| Crystal | Case | Functional | Remark | Result |
|---|---|---|---|---|
| bare Ru(0001) surface | Cl atom (bonded to 3 Ru of the surface) of reacted SiMe3Cl (split into C3H9Si (on Ru) and Cl (on Ru)), θ = 0.99 nm⁻² | RPBE ΔSCF on r2SCAN+rVV10 geometries | not checked against measurements; other products may be lower | core-level Cl 2p3/2 binding-energy shift (relative to Cl bonded to Si in gaseous SiMe3Cl, after adding the adsorbate-free surface's work function) -1.41 eV |
| α-cristobalite SiO$_2$(101) with 4.9 Q³ silanols/nm² | Cl atom (in Cl3Hf; bonded to Hf; accepting an H bond from O; one of 3 alike) of the adsorbed product of the step O-H* + HfCl4 → O-HfCl3* + HCl, θ = 0.61 nm⁻² | r2SCAN ΔSCF on r2SCAN+rVV10 geometries | not checked against measurements; the product may have lower forms | ΔE$_B$(Cl 2p3/2) relative to Hf-bonded Cl in HfCl$_4$ gas -1.28 eV; initial-state component of the Cl 2p3/2 binding energy shift with respect to Cl bound to Hf in gaseous HfCl$_4$ -0.61 eV; screening term in ΔE$_B$(Cl 2p3/2) relative to Hf-bound Cl in HfCl$_4$(g) -0.67 eV |
| amorphous HfO2 with 6.7 OH per nm² | Cl atom (bonded to Al; accepting an H bond from O) of intact adsorbed AlMe2Cl, coverage 0.84 per nm² | r2SCAN ΔSCF on r2SCAN+rVV10 geometries | not checked against measurements; one small patch, and a learned potential made the glass | core-level Cl 2p3/2 binding-energy shift (relative to Cl bonded to Al in gaseous AlMe2Cl) -2.20 eV; initial-state part of the Cl 2p3/2 shift (relative to Cl bonded to Al in gaseous AlMe2Cl) -0.97 eV; final-state (screening) part of the Cl 2p3/2 shift (relative to Cl bonded to Al in gaseous AlMe2Cl) -1.23 eV |
| Si(100)-(2×1):H with H–Si–Si–H dimers | Cl atom (in Cl5Si2; bonded to Si; one of 5 alike) of the adsorbed product of the step Si-H* + Si2Cl6 → Si-Si(SiCl3)Cl2* + HCl (SiCl3 = trichlorosilyl), θ = 0.85 nm⁻² | HSE06 ΔSCF on r2SCAN+rVV10 geometries | not checked against measurements; the product may have lower forms | ΔE$_B$(Cl 2p3/2) relative to Si-bonded Cl in Si$_2$Cl$_6$ gas -1.56 eV |
| amorphous Al2O3 with 7.2 F per nm² | Cl atom (bonded to B) of intact adsorbed BCl3, coverage 0.90 per nm² | PBEsol ΔSCF on r2SCAN+rVV10 geometries | not checked against measurements; one small patch, and a learned potential made the glass; the surface is metastable, as it has a lower form; partly dissociated, with a bond stretched by over 18%; at best metastable, as a reacted form is lower; a bond of the surface opens | ΔE$_B$(Cl 2p3/2) relative to B-bonded Cl in BCl$_3$ gas -1.31 eV |